Within r2SCAN, polar orthorhombic (Pca21) ZrO2 with Gd on 6.25% of the cation sites and Ta on 6.25% of the cation sites (stress-free, one quasi-random Zr28Gd2Ta2O64 cell, single domain, axis 1 the long one and 3 along the polarization as counted from fluorite) (remark: not checked against measurements) is found to have a piezoelectric constant e33 of -1.59 C/m², a piezoelectric constant e31 of -2.11 C/m², a piezoelectric constant e32 of -1.92 C/m², a piezoelectric constant e15 of -0.31 C/m² and a piezoelectric constant e24 of 0.78 C/m².

wurtzite ZnO with Sr on 25% of the cation sites (stress-free, one quasi-random Zn36Sr12O48 cell, single domain) was studied in r2SCAN (remark: not checked against measurements), where its piezoelectric constant e33 equals 1.36 C/m², its piezoelectric constant e31 equals -0.73 C/m², its piezoelectric constant e15 equals -0.56 C/m² and its piezoelectric constant e31,f of a clamped film equals -1.53 C/m².

wurtzite Zn0.67Mg0.33O with uncompensated vacancies on 2.08% of the O sites (stress-free, one quasi-random Zn32Mg16O47 cell, single domain) was studied in r²SCAN+rVV10 (remark: not checked against measurements), where its piezoelectric constant e33 equals 1.40 C/m², its piezoelectric constant e31 equals -0.63 C/m², its piezoelectric constant e15 equals -0.45 C/m² and its piezoelectric constant e31,f of a clamped film equals -1.39 C/m².

Within PBEsol, Ca/W co-substituted Pca2₁ ZrO2 (Ca on 6.25% of cation sites, W on 6.25% of cation sites) (σ = 0, Zr28Ca2W2O64 SQS (one configuration), monodomain, direction 1 = longest axis, direction 3 = +P defined from the fluorite structure) (remark: not checked against measurements) is found to have a piezoelectric constant e33 of -1.64 C/m², a piezoelectric constant e31 of -1.90 C/m², a piezoelectric constant e32 of -1.78 C/m², a piezoelectric constant e15 of -0.27 C/m² and a piezoelectric constant e24 of 0.79 C/m².

Within HSE06, wurtzite Al0.75Sc0.25N with substitutional Be (2.08% of cations) and substitutional O (2.08% of anions) (fully relaxed, single Al35Sc12BeN47O SQS, single domain) (remark: not checked against measurements) is found to have a piezoelectric constant e33 of 2.29 C/m², a piezoelectric constant e31 of -0.69 C/m², a piezoelectric constant e15 of -0.25 C/m² and a piezoelectric constant e31,f of a clamped film of -1.91 C/m².

polar orthorhombic (Pca21) Hf0.5Zr0.5O2 with Sm on 6.25% of the cation sites and compensating vacancies on 1.56% of the O sites (σ = 0, Hf15Zr15Sm2O63 SQS (one configuration), monodomain, direction 1 = longest axis, direction 3 = +P defined from the fluorite structure) was studied in PBEsol (remark: not checked against measurements), where its piezoelectric constant e33 equals -1.46 C/m², its piezoelectric constant e31 equals -1.34 C/m², its piezoelectric constant e32 equals -1.58 C/m², its piezoelectric constant e15 equals -0.21 C/m² and its piezoelectric constant e24 equals 0.69 C/m².

Within r²SCAN+rVV10, polar orthorhombic (Pca21) HfO2 with Al on 6.25% of the cation sites and compensating vacancies on 1.56% of the O sites (single-domain (001) epitaxial film at 0% in-plane biaxial strain, single Hf30Al2O63 SQS, 1 ∥ long axis, 3 ∥ polarization defined relative to the fluorite phase) (remark: not checked against measurements) is found to have a piezoelectric constant e33 of -1.43 C/m², a piezoelectric constant e31 of -1.94 C/m², a piezoelectric constant e32 of -1.61 C/m², a piezoelectric constant e15 of -0.37 C/m² and a piezoelectric constant e24 of 0.85 C/m².

polar orthorhombic (Pca21) HfO2 with La on 6.25% of the cation sites and compensating vacancies on 1.56% of the O sites ((001) film at +2% biaxial strain, one quasi-random Hf30La2O63 cell, single domain, axis 1 the long one and 3 along the polarization as counted from fluorite) was studied in r²SCAN+rVV10 (remark: not checked against measurements), where its piezoelectric constant e33 equals -2.12 C/m², its piezoelectric constant e31 equals -3.12 C/m², its piezoelectric constant e32 equals -1.95 C/m², its piezoelectric constant e15 equals -0.72 C/m² and its piezoelectric constant e24 equals 0.33 C/m².

Within LDA, La-doped wurtzite GaN with La on 33.3% of cation sites ((0001) monodomain film, in-plane biaxial strain -2%, a single quasi-random Ga32La16N48 configuration) (remark: not checked against measurements; functionals disagree widely) is found to have a piezoelectric constant e33 of 0.34 C/m².

Within PBEsol, polar orthorhombic (Pca21) Hf0.5Zr0.5O2 with Mg on 6.25% of the cation sites and compensating vacancies on 3.12% of the O sites (single-domain (111) epitaxial film at 0% in-plane biaxial strain, single Hf15Zr15Mg2O62 SQS, 1 ∥ long axis, 3 ∥ polarization defined relative to the fluorite phase) (remark: not checked against measurements) is found to have a piezoelectric constant e33 of -0.89 C/m², a piezoelectric constant e31 of -0.72 C/m², a piezoelectric constant e32 of -1.12 C/m², a piezoelectric constant e15 of -0.02 C/m² and a piezoelectric constant e24 of 0.72 C/m².

Mg-doped wurtzite ZnO with Mg on 8.33% of cation sites (fully relaxed, single Zn44Mg4O48 SQS, single domain) was studied in r²SCAN+rVV10 (remark: not checked against measurements), where its piezoelectric constant e33 equals 1.35 C/m², its piezoelectric constant e31 equals -0.67 C/m², its piezoelectric constant e15 equals -0.52 C/m² and its piezoelectric constant e31,f of a clamped film equals -1.39 C/m².

Within r²SCAN+rVV10, vacancy-compensated, anion-doped Pca2₁ Hf0.5Zr0.5O2 with N on 3.12% of anion sites and 1.56% of O sites empty (single-domain (001) epitaxial film at 0% in-plane biaxial strain, single Hf16Zr16O61N2 SQS, 1 ∥ long axis, 3 ∥ polarization defined relative to the fluorite phase) (remark: not checked against measurements) is found to have a piezoelectric constant e33 of -1.16 C/m², a piezoelectric constant e31 of -1.31 C/m², a piezoelectric constant e32 of -1.45 C/m², a piezoelectric constant e15 of -0.17 C/m² and a piezoelectric constant e24 of 0.66 C/m².

Within LDA, Y/Ta co-substituted Pca2₁ Hf0.5Zr0.5O2 (Y on 6.25% of cation sites, Ta on 6.25% of cation sites) (single-domain (001) epitaxial film at 0% in-plane biaxial strain, single Hf14Zr14Y2Ta2O64 SQS, 1 ∥ long axis, 3 ∥ polarization defined relative to the fluorite phase) (remark: not checked against measurements) is found to have a piezoelectric constant e33 of -1.63 C/m², a piezoelectric constant e31 of -1.27 C/m², a piezoelectric constant e32 of -1.49 C/m², a piezoelectric constant e15 of -0.16 C/m² and a piezoelectric constant e24 of 0.77 C/m².

Within r²SCAN+rVV10, orthorhombic Pca2₁ HfO2 (stress-free, single domain, axis 1 the long one and 3 along the polarization as counted from fluorite) (remark: not checked against measurements) is found to have a piezoelectric constant e33 of -1.40 C/m², a piezoelectric constant e31 of -1.56 C/m², a piezoelectric constant e32 of -1.44 C/m², a piezoelectric constant e15 of -0.23 C/m² and a piezoelectric constant e24 of 0.64 C/m².

Within PBEsol, wurtzite GaN with charge-compensating vacancies on 4.17% of cation sites and 4.17% of N sites (fully relaxed Ga46N46 supercell, single-domain) (remark: not checked against measurements) is found to have a piezoelectric constant e33 of 0.52 C/m², a piezoelectric constant e31 of -0.72 C/m², a piezoelectric constant e15 of -0.28 C/m² and a piezoelectric constant e31,f of a clamped film of -0.85 C/m².

wurtzite ZnO with Ti on 4.17% of the cation sites and compensating vacancies on 4.17% of the cation sites (stress-free, one quasi-random Zn44Ti2O48 cell, single domain) was studied in LDA (remark: not checked against measurements), where its piezoelectric constant e33 equals 1.35 C/m², its piezoelectric constant e31 equals -0.65 C/m², its piezoelectric constant e15 equals -0.47 C/m² and its piezoelectric constant e31,f of a clamped film equals -1.36 C/m².

Within HSE06, wurtzite AlN co-doped with B (12.5% of cation sites) and La (12.5% of cation sites) (fully relaxed, single Al36B6La6N48 SQS, single domain) (remark: not checked against measurements) is found to have a piezoelectric constant e33 of 1.64 C/m², a piezoelectric constant e31 of -0.23 C/m², a piezoelectric constant e15 of -0.67 C/m² and a piezoelectric constant e31,f of a clamped film of -0.86 C/m².

Within LDA, wurtzite ZnO co-doped with Na (8.33% of cation sites) and In (8.33% of cation sites) (fully relaxed, single Zn40Na4In4O48 SQS, single domain) (remark: not checked against measurements; the gap is narrow, which makes responses unsure) is found to have a piezoelectric constant e33 of 1.40 C/m², a piezoelectric constant e31 of -0.67 C/m², a piezoelectric constant e15 of -0.53 C/m² and a piezoelectric constant e31,f of a clamped film of -1.49 C/m².

Within PBEsol, wurtzite ZnO co-doped with Li (8.33% of cation sites) and Ga (8.33% of cation sites) (fully relaxed, single Zn40Li4Ga4O48 SQS, single domain) (remark: not checked against measurements) is found to have a piezoelectric constant e33 of 1.21 C/m², a piezoelectric constant e31 of -0.64 C/m², a piezoelectric constant e15 of -0.47 C/m² and a piezoelectric constant e31,f of a clamped film of -1.25 C/m².

Within r²SCAN+rVV10, polar orthorhombic (Pca21) ZrO2 with Sr on 6.25% of the cation sites and compensating vacancies on 3.12% of the O sites ((111) film at 0% biaxial strain, one quasi-random Zr30Sr2O62 cell, single domain, axis 1 the long one and 3 along the polarization as counted from fluorite) (remark: not checked against measurements) is found to have a piezoelectric constant e33 of -1.58 C/m², a piezoelectric constant e31 of -1.22 C/m², a piezoelectric constant e32 of -2.11 C/m², a piezoelectric constant e15 of -0.29 C/m² and a piezoelectric constant e24 of 0.57 C/m².

wurtzite AlN co-doped with Mg (25% of cation sites) and Ta (12.5% of cation sites) ((0001) monodomain film, in-plane biaxial strain -2%, a single quasi-random Al30Mg12Ta6N48 configuration) was studied in LDA (remark: not checked against measurements), where its piezoelectric constant e33 equals 1.70 C/m², its piezoelectric constant e31 equals -0.70 C/m², its piezoelectric constant e15 equals -0.48 C/m² and its piezoelectric constant e31,f of a clamped film equals -1.43 C/m².

Within r2SCAN, wurtzite AlN with Gd on 16.7% of the cation sites ((0001) film at +2% biaxial strain, one quasi-random Al40Gd8N48 cell, single domain) (remark: not checked against measurements) is found to have a piezoelectric constant e33 of 1.91 C/m², a piezoelectric constant e31 of -0.56 C/m², a piezoelectric constant e15 of -0.24 C/m² and a piezoelectric constant e31,f of a clamped film of -1.31 C/m².

Ca-doped wurtzite ZnO with Ca on 25% of cation sites (fully relaxed, single Zn36Ca12O48 SQS, single domain) was studied in LDA (remark: not checked against measurements), where its piezoelectric constant e33 equals 1.84 C/m², its piezoelectric constant e31 equals -0.65 C/m², its piezoelectric constant e15 equals -0.45 C/m² and its piezoelectric constant e31,f of a clamped film equals -2.04 C/m².

wurtzite AlN co-doped with Mg (8.33% of cation sites) and Si (8.33% of cation sites) (fully relaxed, single Al40Mg4Si4N48 SQS, single domain) was studied in r2SCAN (remark: not checked against measurements), where its piezoelectric constant e33 equals 1.44 C/m², its piezoelectric constant e31 equals -0.57 C/m², its piezoelectric constant e15 equals -0.30 C/m² and its piezoelectric constant e31,f of a clamped film equals -0.98 C/m².

polar orthorhombic (Pca21) Hf0.5Zr0.5O2 with Sr on 6.25% of the cation sites and compensating vacancies on 3.12% of the O sites (single-domain (001) epitaxial film at 0% in-plane biaxial strain, single Hf15Zr15Sr2O62 SQS, 1 ∥ long axis, 3 ∥ polarization defined relative to the fluorite phase) was studied in r2SCAN (remark: not checked against measurements), where its piezoelectric constant e33 equals -1.29 C/m², its piezoelectric constant e31 equals -1.43 C/m², its piezoelectric constant e32 equals -1.83 C/m², its piezoelectric constant e15 equals -0.38 C/m² and its piezoelectric constant e24 equals 0.52 C/m².

polar orthorhombic (Pca21) HfO2 with Ti on 12.5% of the cation sites ((111) film at 0% biaxial strain, one quasi-random Hf28Ti4O64 cell, single domain, axis 1 the long one and 3 along the polarization as counted from fluorite) was studied in r2SCAN (remark: not checked against measurements), where its piezoelectric constant e33 equals -2.15 C/m², its piezoelectric constant e31 equals -4.05 C/m², its piezoelectric constant e32 equals -2.50 C/m², its piezoelectric constant e15 equals -0.64 C/m² and its piezoelectric constant e24 equals 0.57 C/m².

wurtzite Al0.75Sc0.25N with B on 4.17% of the cation sites (stress-free, one quasi-random Al34Sc12B2N48 cell, single domain) was studied in r2SCAN (remark: not checked against measurements), where its piezoelectric constant e33 equals 2.13 C/m², its piezoelectric constant e31 equals -0.61 C/m², its piezoelectric constant e15 equals -0.18 C/m² and its piezoelectric constant e31,f of a clamped film equals -1.71 C/m².

Be-doped wurtzite ZnO with Be on 8.33% of cation sites (fully relaxed, single Zn44Be4O48 SQS, single domain) was studied in r²SCAN+rVV10 (remark: not checked against measurements), where its piezoelectric constant e33 equals 1.29 C/m², its piezoelectric constant e31 equals -0.65 C/m², its piezoelectric constant e15 equals -0.51 C/m² and its piezoelectric constant e31,f of a clamped film equals -1.30 C/m².

Within PBEsol, In-doped wurtzite AlN with In on 16.7% of cation sites ((0001) monodomain film, in-plane biaxial strain +3%, a single quasi-random Al40In8N48 configuration) (remark: not checked against measurements) is found to have a piezoelectric constant e33 of 2.00 C/m², a piezoelectric constant e31 of -0.46 C/m², a piezoelectric constant e15 of -0.19 C/m² and a piezoelectric constant e31,f of a clamped film of -1.21 C/m².

Ti-doped polar orthorhombic ZrO2 (Pca2₁) with Ti on 12.5% of cation sites (single-domain (111) epitaxial film at +2% in-plane biaxial strain, single Zr28Ti4O64 SQS, 1 ∥ long axis, 3 ∥ polarization defined relative to the fluorite phase) was studied in LDA (remark: not checked against measurements), where its piezoelectric constant e33 equals -3.10 C/m², its piezoelectric constant e31 equals -4.68 C/m², its piezoelectric constant e32 equals -3.59 C/m², its piezoelectric constant e15 equals -0.75 C/m² and its piezoelectric constant e24 equals 0.76 C/m².

Within LDA, polar orthorhombic (Pca21) ZrO2 with Yb on 12.5% of the cation sites and compensating vacancies on 3.12% of the O sites (stress-free, one quasi-random Zr28Yb4O62 cell, single domain, axis 1 the long one and 3 along the polarization as counted from fluorite) (remark: not checked against measurements; the polar phase is strongly distorted; functionals disagree widely; the atoms moved further after the cell was relaxed, which leaves some stress) is found to have a piezoelectric constant e33 of 0.61 C/m².

Within LDA, wurtzite AlN with substitutional Mg on 6.25% of cations, charge-compensated by N vacancies on 2.08% of the N sublattice (fully relaxed, single Al45Mg3N47 SQS, single domain) (remark: not checked against measurements) is found to have a piezoelectric constant e33 of 1.76 C/m², a piezoelectric constant e31 of -0.63 C/m², a piezoelectric constant e15 of -0.37 C/m² and a piezoelectric constant e31,f of a clamped film of -1.22 C/m².